DFT results

With r²SCAN, we obtain for an In atom (bonded to 5 O; 2.95 Å from the defect) at an O vacancy holding two H (charge 0; as one H on metal and a hydroxyl; the missing O was bonded to 3 In; nearest metals In at 2.0 Å, In at 2.1 Å, In at 2.3 Å, Zn at 3.0 Å and Zn at 3.2 Å) in non-crystalline InGaZnO₄ (remark: not checked against measurements; a learned potential made the glass; it may ionize in a larger cell; includes a lasting rearrangement of the glass; with the core hole its sign may differ) an initial-state In 1s binding-energy shift (relative to its element's mean in the defect-free film) of -0.01 eV and an initial-state In 1s binding-energy shift (relative to the same atom without the defect) of 0.17 eV.

Calculations on an In atom (bonded to 4 O; 3.01 Å from the defect) at interstitial H (charge +1; as a hydroxyl; nearest metals Ga at 2.4 Å, In at 2.6 Å, In at 2.6 Å, Zn at 2.7 Å and In at 2.8 Å) in amorphous 3:1:2 indium-gallium-zinc oxide with r²SCAN (remark: not checked against measurements; a learned potential made the glass; without the cell's charged background, about 0.2 eV higher per unit of positive charge; with the core hole its sign may differ) yield an initial-state In 1s binding-energy shift (relative to its element's mean in the defect-free film) of 0.29 eV and an initial-state In 1s binding-energy shift (relative to the same atom without the defect) of 0.18 eV.

Calculations on an In atom (bonded to 5 O; 3.81 Å from the defect) at an O vacancy holding two H (charge 0; as two H on metals; the missing O was bonded to 3 In and 1 Zn; nearest metals In at 2.1 Å, In at 2.2 Å, Zn at 2.3 Å, In at 3.1 Å and In at 3.2 Å) in amorphous 10:1:1 indium-gallium-zinc oxide with r²SCAN (remark: not checked against measurements; a learned potential made the glass; with the core hole its sign may differ) yield an initial-state In 1s binding-energy shift (relative to its element's mean in the defect-free film) of -0.32 eV and an initial-state In 1s binding-energy shift (relative to the same atom without the defect) of -0.52 eV.

With r²SCAN, we obtain for an In atom (bonded to 5 O; to 6 O without the defect; 2.37 Å from the defect) at an O vacancy holding one H (charge +1; as H on metal; the missing O was bonded to 4 In; nearest metals In at 2.0 Å, In at 2.1 Å, In at 2.4 Å, In at 2.4 Å and In at 3.7 Å) in non-crystalline In₂O₃ (remark: not checked against measurements; a learned potential made the glass; without the cell's charged background, about 0.2 eV higher per unit of positive charge; with the core hole its sign may differ) an initial-state In 1s binding-energy shift (relative to its element's mean in the defect-free film) of 0.19 eV and an initial-state In 1s binding-energy shift (relative to the same atom without the defect) of 0.46 eV.

With r²SCAN, we obtain for an In atom (bonded to 4 O; 2.60 Å from the defect) at interstitial H (charge +1; as a hydroxyl; nearest metals In at 2.6 Å, In at 2.8 Å, In at 2.8 Å, In at 3.0 Å and Ga at 3.1 Å) in amorphous 2:1:1 indium-gallium-zinc oxide (remark: not checked against measurements; a learned potential made the glass; without the cell's charged background, about 0.2 eV higher per unit of positive charge; with the core hole its sign may differ) an initial-state In 1s binding-energy shift (relative to its element's mean in the defect-free film) of 0.39 eV and an initial-state In 1s binding-energy shift (relative to the same atom without the defect) of 0.27 eV.

With r²SCAN, we obtain for an In atom (bonded to 6 O; 3.83 Å from the defect) at interstitial H (charge -1; as H on metal; nearest metals In at 1.8 Å, Ga at 2.1 Å, In at 2.3 Å, Ga at 3.3 Å and In at 3.4 Å) in indium gallium oxide (amorphous, 1 In per 1 Ga) (remark: not checked against measurements; a learned potential made the glass; usually not the lowest form at this charge; without the cell's charged background, about 0.2 eV higher per unit of positive charge; with the core hole its sign may differ) an initial-state In 1s binding-energy shift (relative to its element's mean in the defect-free film) of -0.30 eV and an initial-state In 1s binding-energy shift (relative to the same atom without the defect) of -0.26 eV.

Calculations on an In atom (neighbours O at 2.11, 2.13, 2.15, 2.22 and 2.27 Å; H at 1.82 Å; nearest metal Zn at 3.17 Å; 1.82 Å from the defect) at interstitial H (charge -1; as H on metal; nearest metals In at 1.8 Å, In at 2.1 Å, Zn at 2.2 Å, Zn at 2.8 Å and Ga at 3.0 Å) in amorphous In-Ga-Zn oxide (In:Ga:Zn = 4:1:1) with r²SCAN (remark: not checked against measurements; a learned potential made the glass; the structure isn't a minimum in HSE06; usually not the lowest form at this charge; without the cell's charged background, about 0.2 eV higher per unit of positive charge; with the core hole its sign may differ) yield an initial-state In 1s binding-energy shift (relative to its element's mean in the defect-free film) of -0.27 eV and an initial-state In 1s binding-energy shift (relative to the same atom without the defect) of -0.19 eV.

Calculations on an In atom (bonded to 5 O; to 6 O without the defect; 3.15 Å from the defect) at interstitial H (charge +1; as a hydroxyl; nearest metals Ga at 2.4 Å, Zn at 2.5 Å, Ga at 3.1 Å, In at 3.2 Å and Zn at 3.7 Å) in amorphous 3:2:1 indium-gallium-zinc oxide with r²SCAN (remark: not checked against measurements; a learned potential made the glass; without the cell's charged background, about 0.2 eV higher per unit of positive charge; with the core hole its sign may differ) yield an initial-state In 1s binding-energy shift (relative to its element's mean in the defect-free film) of -0.56 eV and an initial-state In 1s binding-energy shift (relative to the same atom without the defect) of 0.24 eV.

With r²SCAN, we obtain for an In atom (bonded to 6 O; 3.73 Å from the defect) at an O vacancy holding one H (charge +1; as H on metal; the missing O was bonded to 3 In; nearest metals In at 2.0 Å, In at 2.1 Å, In at 2.2 Å, In at 3.7 Å and In at 3.7 Å) in amorphous In-Ga oxide (In:Ga = 3:1) (remark: not checked against measurements; a learned potential made the glass; without the cell's charged background, about 0.2 eV higher per unit of positive charge; with the core hole its sign may differ) an initial-state In 1s binding-energy shift (relative to its element's mean in the defect-free film) of 0.10 eV and an initial-state In 1s binding-energy shift (relative to the same atom without the defect) of 0.09 eV.